Calculated properties

| Formula | Case | Method | Remark | E_opt(-1 → 0) above E_V of 4H-SiC [eV] | Lattice relaxation energy following the vertical -1 → 0 transition [eV] | Mass-weighted distortion ΔQ (0/-1) [amu^½ Å] |
|---|---|---|---|---|---|---|
| interstitial hydrogen close to the interface of SiO2 with the (1-100) face of 4H-SiC | 2.9 Å into the 4H-SiC from interface 1, bonded to 1 C + 1 Si at charge +1, bonded to 3 Si at charge -1 | HSE06 | one site in one model; a metastable level; its depth differs with its charge; this method missed its lab check; includes rebonding | 0.59 | 0.73 | 6.0 |